DFT results

Formula	Space group	System	Theory	Remark	Vertical valence-band-to-defect transition energy, initial charge +2 [eV]
monoclinic HfO2	P21/c	Mn on Hf's site, net spin 5 μB at charge +2 and 4 μB at charge +1	DD-r2SCAN	the spin is unsure; the host also self-traps holes; such values missed their lab check	1.91